Computed values

formula, space group, system, experiment, theory, result
rock-salt LaSb, -, -, bulk modulus 71.5 GPa, the RPA on the bulk modulus (on r²SCAN's orbitals), B_RPA 60 GPa
N2OZr2(401) surface, C2/m, -, -, r²SCAN, surface energy 1.38 J/m2
half-Heusler CoSbV(100) surface, -, -, -, r²SCAN, WF 3.97 eV
Ba2O10Ru3, C2/m, -, -, r²SCAN, average volume per atom 14.2 Å^3/atom
CuGaOS(100) surface, P21/c, -, -, r²SCAN, surface energy 0.19 J/m2
CoMoTi4(100) surface, Cmmm, -, -, r²SCAN, WF 4.32 eV
Hf4TiC5, R-3m, "double counting: fixed, bands: pbesol, kelvin: 600", -, "PBEsol+DMFT at 600 K with a fixed double counting, paramagnetic", "DMFT spectral gap in the paramagnetic state 0.0 eV; mass renormalisation factor within DMFT 1.00; Sommerfeld coefficient γ per formula unit from DMFT 3.4 mJ/(mol K²); max. long-lived local moment m_z (DMFT, PM phase) 0.00 μ_B; max. local √⟨m_z²⟩ (DMFT) 1.47 μ_B"
BiInTe2(0001) surface, R-3m, -, -, r²SCAN+rVV10, ionization potential 4.28 eV
FeGa(10-10) surface, R-3m, -, -, r²SCAN, WF 4.51 eV
Ge13Rh4Y3(111) surface, Pm-3n, -, -, r²SCAN, surface energy 1.13 J/m2
Rh6Pb2B, Fm-3m, -, -, r²SCAN, average volume per atom 14.9 Å^3/atom
O8PbSe2U, Pmc21, -, -, r²SCANh, ΔE_f -1.80 eV atom⁻¹
AuDySn, P63mc, -, -, r²SCAN, crystal density 11.33 g cm⁻³; decomposition energy ΔE_d (compound minus competing phases) 58 meV atom⁻¹; density of states at the Fermi level 0.12 per eV per atom
Cd2Si2AsP3, C2, -, -, r²SCAN, ΔE_f -0.27 eV atom⁻¹
MgIn2GeN4, I-4, -, -, r²SCAN, average volume per atom 13.5 Å^3/atom
Ag2BeS4Sn, I-4, -, -, r²SCAN+rVV10, crystal density 4.68 g cm⁻³; decomposition energy ΔE_d (compound minus competing phases) 18 meV atom⁻¹; cohesive energy 3.79 eV atom⁻¹
Be3Co, I4/mmm, -, -, r²SCAN, average volume per atom 8.3 Å^3/atom
Co3FeMn4, Immm, -, -, r²SCAN, crystal density 7.76 g cm⁻³; decomposition energy ΔE_d (compound minus competing phases) 58 meV atom⁻¹; cohesive energy 4.14 eV atom⁻¹; density of states at the Fermi level 0.25 per eV per atom
KCuPO4·H2O, P21/c, -, -, r²SCAN+U, bulk elastic modulus 33 GPa
Al2Co(111) surface, Fd-3m, no spin, -, r²SCAN, surface energy 1.91 J/m2
Ga5RhZr, P4/mmm, -, -, "r²SCAN+DMFT at 600 K with a fixed double counting, paramagnetic", "DMFT spectral gap in the paramagnetic state 0.0 eV; mass renormalisation factor within DMFT 1.02; Sommerfeld coefficient γ per formula unit from DMFT 5.6 mJ/(mol K²); max. local √⟨m_z²⟩ (DMFT) 1.16 μ_B; max. long-lived local moment m_z (DMFT, PM phase) 0.00 μ_B"
Se4Zr3, Cmmm, -, -, r²SCAN, bulk elastic modulus 86 GPa
Ni4P2Y, P42/mnm, -, -, r²SCAN, bulk elastic modulus 182 GPa
AlN2Ti, P4/mmm, -, -, the RPA on formation and cohesion (on r²SCAN's orbitals), atomisation energy per atom within the random phase approximation (RPA) 5.77 eV atom⁻¹